Calculated properties

| Compound | Space group | Functional | Result |
|---|---|---|---|
| CaSO3 | P21/m | r²SCAN | density of states effective mass for electrons 1.7 m₀; effective density of states in the conduction band at 300 K 5.8e+19 cm^-3; energy separation to the next conduction band 0.19 eV; effective mass (holes) 3.2 m₀; DOS effective mass m*_DOS (holes) 5.5 m₀; N_v at 300 K 3.2e+20 cm^-3 |
| lead titanate | Cc | HSE06 | calculated bandgap 3.61 eV |